According to r²SCAN, GeLa2S5 (No. 14) has an energy above hull (E_hull) of 0.0 meV/atom, an energy of cohesion of 5.08 eV atom⁻¹ and a D_calc of 4.41 g/cc. Experiment gives GeLa2S5 (P21/c) a density of 4.55 g/cm³ (monoclinic, GeLa2S5 type, X-ray density). At the r²SCAN level, Cu2GeS2Te2Zn (No. 5) shows an energy above hull (E_hull) of 58 meV/atom, an energy of cohesion of 3.31 eV atom⁻¹, a D_calc of 5.39 g/cc and a formation energy with SOC of -0.356 eV atom⁻¹.